DFT results

When an O atom (bonded to 3 In and 1 Ga; to 2 In, 1 Ga and 1 Zn without the defect; 3.57 Å from the defect) at an O vacancy (charge 0; the missing O was bonded to 2 In and 1 Zn; nearest metals In at 1.8 Å, Zn at 2.2 Å, In at 2.5 Å, Ga at 3.3 Å and In at 3.6 Å) in low-density non-crystalline InGaZnO4 (mass density 4.75 g/cm³) is calculated with LAK on r2SCAN geometries (remark: such values missed their lab check; a learned potential made the glass; includes a lasting rearrangement of the glass), the ¹⁷O quadrupole coupling constant (C_Q) is 2.42 MHz.